Task: estimate the r2SCAN result for MgScIrSn in F-43m, no. 216.
Answer: harmonic mean of the directional hole effective masses 0.397 m_0

Q: What does PBEsol give for Ga2Al2TeS3Se2 in P1, no. 1?
A: The mean atomic volume is 24 A^3/atom.